Calculated properties

[HSE06 on r²SCAN geometries] amorphous InGaZnO4 of low density (5.53 g/cm³), H atom (neighbours Ga at 1.69 Å (which has 4 O), In at 1.99 Å (5 O); nearest O at 2.45 and 2.51 Å) at an O vacancy holding one H (charge -1; as H on metal; the missing O was bonded to 3 In and 1 Ga; nearest metals Ga at 2.0 Å, In at 2.2 Å, In at 2.3 Å, In at 2.7 Å and In at 3.0 Å) (remark: such values missed their lab check, which had only other elements; a learned potential made the glass; metals trap two of the electrons, and in HSE06 such forms are almost never as stable as charge +1): ²H quadrupole coupling constant C_Q = 0.044 MHz, asymmetry parameter η of the electric field gradient tensor = 0.72